| Formula | System | Functional | Remark | Polar displacement of the metals along the metal-oxygen chain axis [Å] |
|---|---|---|---|---|
| ML NbOI2 (NbOI2 structure) | after relaxation of an initially polar structure | DFT (PBEsol) | the same calculation in r2SCAN+rVV10 missed its lab check | 0.038 |
| single layer of NbOI2-type NbOBr2 | at -2% strain along the metal-oxygen chain axis with the other axis held, relaxed from a polar start | DFT (PBEsol) | the same calculation in r2SCAN+rVV10 missed its lab check; it has no polar well | -0.001 |